Ag2HgPd4Zn [Pmma, No. 51], m/n superlattice, m = 2, n = 2 by HSE -> electronic density of states near the Fermi level (within about 0.4 eV) 0.207 states/eV per atom
Zr4CuAs [P4/mcc] by GGA-PBEsol -> electronic density of states near the Fermi level (within about 0.4 eV) 0.901 states/eV per atom
HfZrNi2Si2Ge2 [Pmm2], 1 + 1 superlattice by DFT-LDA -> electronic density of states near the Fermi level (within about 0.4 eV) 0.621 states/eV per atom
Co4Si [I4/m] by GGA-PBEsol -> electronic density of states near the Fermi level (within about 0.4 eV) 1.316 states/eV per atom, spin polarization P close to the Fermi level -31.47 %, max. atomic spin moment ms 1.040 μB
SSc2Sn [R-3m, No. 166] by GGA-PBEsol -> electronic density of states near the Fermi level (within about 0.4 eV) 0.570 states/eV per atom
As2BiHg2Sb [Pm, No. 6], m/n superlattice, m = 1, n = 1 by GGA-PBEsol -> electronic density of states near the Fermi level (within about 0.4 eV) 0.317 states/eV per atom
BaSrGa6Al2 [Pmn21], 2 + 2 superlattice by mBEEF -> electronic density of states near the Fermi level (within about 0.4 eV) 0.266 states/eV per atom
CHf3NZr3 [P312, No. 149], m/n superlattice, m = 2, n = 2 by DFT-LDA -> electronic density of states near the Fermi level (within about 0.4 eV) 0.802 states/eV per atom